Calculated properties

According to HSE06 hybrid DFT, the (100) CaC2-type barium peroxide surface (3.8 Å thick layer) has an IP of 4.94 eV.
According to HSE06 hybrid DFT, the (11-20) CaNiSi₂ surface (No. 194) (5.8 Å thick layer) has a theoretical energy band gap of 0.00 eV.
According to r2SCAN+D3(BJ), a Li-for-Si substitution in orthorhombic silicon diselenide (No. 72) (1 in every 12 substituted) has a substitutional energy of 2.40 eV.
According to r2SCAN meta-GGA, the (101) Hf₅MoRu₄ surface (No. 123) (9.5 Å thick layer) has a workfunction of 3.72 eV.
At the SOGGA level, a 2D slab of NbSn₂S₆ (No. 12) (1L nanosheet) shows a density of electronic states g(E) within roughly 0.2 eV on either side of the Fermi level of 0.205 states/eV per atom.
At the CHGNet 0.3.0 (machine-learned potential) level, the (110) Hf₅Fe₄Zn surface (No. 123) (8.8 Å thick layer) shows a surface energy γ of 1.11 J/m².
At the DFT (PBEsol) level, a neutral Se vacancy defect in Ge₃SSeTe (No. 8) (24-atom host supercell) shows an average outward movement of the atoms coordinating the defect site of -0.234 Å and a largest displacement magnitude among host-lattice atoms of 0.528 Å.
At the r2SCAN meta-GGA level, Ag₄Zn₅Al (No. 123) shows a V/N of 15.6 A^3/atom.
According to mTASK, a neutral Te antisite on the Pb site (site 1 of 5) in Pb₅CdSe₃Te₃ (No. 25) (24-atom host supercell) (remark: doubtful) has a net spin magnetic moment per cell of 0.002 Bohr magnetons.
Measurements on W2FeB2 (P4/mbm) find a = 5.69, c = 3.162 Å (ordered U3Si2 type, high-temperature form, X-ray powder diffraction). At the r2SCAN meta-GGA level, W₂FeB₂ (No. 127) shows an a of 5.757 Å and a lattice constant c of 3.153 Å.
According to DFT (PBEsol), In substituting for Sc in rock-salt ScS (Fm-3m) (1 in 27) has a density of electronic states g(E) within roughly 0.4 eV on either side of the Fermi level of 0.477 states/eV per atom.
According to r2SCAN meta-GGA, MgZn₃Sn₂SO₇ (No. 8) (short dopant–dopant distance) (remark: doubtful: the reference from which the result counts may be unsound) has a pairwise interaction energy ΔE_int (positive = repulsive) of -0.117 eV.
At the r2SCAN meta-GGA level, a Se-for-Br substitution in Cs₂NiBrCl₅ (No. 107) (1 in every 4 substituted) (remark: doubtful: the moment doesn't fit the electron count, so bands are partly filled on this k-mesh) shows a theoretical widest DOS gap near the Fermi level EF of 0.661 eV and a theoretical electronic gap between occupied and empty levels of 0.000 eV.
At the DFT (PBEsol) level, a neutral N vacancy defect (site 3 of 3) in Ga₆N₃P₂As (No. 6) (24-atom supercell, referenced to the pure elements) shows an E_f of 1.85 eV.
At the HSE06+D3 level, BaBi2O4 (R-3m) shows a theoretical lowest direct bandgap of 3.760 eV.
At the HSE06 hybrid DFT level, the (010) surface of BaRh2In5 (Immm) (15.6 Å film) (remark: doubtful: it includes the strain energy of another functional's geometry) shows a surface energy γ of 0.86 J/m².
According to BEEF-vdW, a film, in (100) orientation, of Ba₃Al₂GeSi (ca. 11 Å thick, in the ordered crystal's own setting) has a workfunction of 3.21 eV.
At the r2SCAN0 level, Ta substituting for Mo (site 1 of 2) in Mg3MoO6 (R-3) (1 in 4) shows a theoretical electronic gap between occupied and empty levels of 0.000 eV, a net spin magnetic moment per cell of 1 Bohr magnetons and a max. atomic spin moment ms of 0.093 Bohr magnetons.
According to DFT (PBEsol), PtAu2Zn (I-4m2) has a density of electronic states g(E) within roughly 0.4 eV on either side of the Fermi level of 0.266 states/eV per atom.
According to HSE06 hybrid DFT, the (10-10) surface of Ba2Pd6CuP (R-3m) (7.8 Å film) has a theoretical energy band gap of 0.00 eV.
According to HISS, Y2ScN3 (Immm) has a theoretical energy band gap of 1.56 eV.
At the r2SCAN meta-GGA level, a neutral Ta vacancy defect (next to 5 Ge, 8 Ta and 2 V) in Ta₉VGe₆ (No. 38) (32-atom host supercell) shows an average outward movement of the atoms coordinating the defect site of 0.023 Å and a largest displacement magnitude among host-lattice atoms of 0.352 Å.
At the PET-OMat-S (machine-learned potential) level, Hf substituting for Nb in Ta4NbW5 (P4/mmm) (1 in 4) shows a substitutional energy of 0.45 eV.
According to PET-OMat-S (machine-learned potential), In4GaAs2Sb3 (Imm2) has a Voigt–Reuss–Hill shear modulus of 21.52 GPa, a Hill-averaged Young's modulus of 55.20 GPa, a Hill-averaged Poisson ratio of 0.283, a Vickers hardness (empirical model) of 3.249 GPa, a polycrystalline longitudinal sound velocity of 3.644 km s⁻¹ and a transverse elastic wave velocity in the polycrystal of 2.006 km s⁻¹.